Calculated properties

* calcium magnesium rhodium oxide (CaMgRh2O5) (P21/m, monoclinic): r²SCAN volume 10.6 Å3/atom
* yttrium platinum silicide (Y2Pt3Si) (P21/c, monoclinic): r²SCAN volume 19.2 Å3/atom
* bismuth aluminum oxide (BiAlO3) (Pbam, orthorhombic): optB86b-vdW volume 11.0 Å3/atom
* scandium rhodium oxide (Sc3RhO6) (Ia-3, cubic): r2SCAN+rVV10 volume 11.5 Å3/atom
* lanthanum cobalt aluminum oxide (LaCo2AlO5) (P21, monoclinic): HSE06 volume 13.4 Å3/atom
* zirconium tungsten nitride (Zr2W3N6) (P63/mcm, hexagonal): r2SCAN+rVV10 volume 11.2 Å3/atom
* CaBe3O4 (P-62c): HSE06 volume 9.7 Å3/atom
* Na2SrSnSe4 (I-42m): r2SCAN+rVV10 volume 28.4 Å3/atom